DFT results

crystal  symmetry  system  theory  remark  result
gallium(III) nitride  -  Li–Fe defect pair (LiGa–FeGa), charge -2, spin 5/2, about Cs symmetry, nucleus: Ga with 4 N at 1.93 to 1.96 Å, 3.21 Å from the atom with the most spin, mean of 2 alike  PBEsol on HSE06 geometries  -  nuclear quadrupole coupling constant (NQCC) of gallium-69 -5.35 MHz; site spin magnetisation (Voronoi-cell integration) 0.014 electrons
β-Ga2O3  C2/m  Hf on Ga's site next to interstitial O, charge 0, spin 1/2, on the Ga site with 6 O at a mean 2.00 Å, about C1 symmetry, nucleus: Ga with 6 O at 1.86 to 2.19 Å, 3.34 Å from the atom with the most spin  hybrid DFT (HSE06)  this charge is never the stable one  nuclear quadrupole coupling constant (NQCC) of gallium-69 -25.4 MHz; η$_{EFG}$ 0.29; site spin magnetisation (Voronoi-cell integration) -0.002 electrons; N$_{s}$↑ − N$_{s}$↓ in the atom's PAW sphere -0.002 electrons; p-projected spin magnetization within the atom's PAW sphere -0.002 electrons; integrated d spin density inside the atomic PAW sphere 0.001 electrons